DFT results

Sr-ended SrHfO3(101)–Cr(110) interface / r2SCAN+rVV10 / interlayer distance at the interface 2.57 Å
trigonal PtSe2(0001)/cubic LiGa(111) interface / r2SCAN+rVV10 / work of separation 0.814 J m-2 / closest atomic contact across the interface 2.43 Å / contact potential Vc 1.82 eV
Hg0.5Cd0.5Te/Hg0.5Zn0.5Te on CdTe(001) / HSE06+SOC / CBM of Hg0.5Zn0.5Te relative to Hg0.5Cd0.5Te 0.164 eV / VBM of Hg0.5Cd0.5Te relative to Hg0.5Zn0.5Te -0.0861 eV / calculated Eg(Hg0.5Cd0.5Te) 0.425 eV / calculated Eg(Hg0.5Zn0.5Te) 0.503 eV
Pmmm KAuO2(010) on F-43m ZnTe(100) / r2SCAN+rVV10 / work of separation 0.573 J m-2 / closest atomic contact across the interface 2.03 Å / interfacial dipole -2.96 eV